{"compound": "Li4IClBr2", "space_group": "I-4, no. 82", "method": "r2SCAN", "static dielectric constant ε0": 4.8}
{"compound": "ordered Mg0.4Zn0.6Te", "space_group": "R3m, no. 160", "method": "PBEsol", "static dielectric constant ε0": 10.0}
{"compound": "Ca4Po3Te", "space_group": "Pm-3m", "method": "r2SCAN", "static dielectric constant ε0": 12.5}
{"compound": "zinc silicate (Zn2SiO4)", "space_group": "I-42d, no. 122", "system": "pressurized to 9 GPa", "method": "r2SCAN", "static dielectric constant ε0": 10.5, "lab value": "Zn2SiO4 (willemite) at ambient pressure: static permittivity = 6.6 (ceramic, millimeter-wave frequency)"}